Simulation summary

Compound, System, Method, Remark, Reaction energy to the most stable adsorbed product state found [eV]
W(110) with a terrace Br density of 0.9 per nm², "etch step *WBr4 + *Br → WBr5(g) (the W is an adatom, and takes Br from the terrace), in-plane supercell area: 1.13 nm2", r2SCAN+rVV10, not checked against measurements; its electronic state is in doubt, 1.19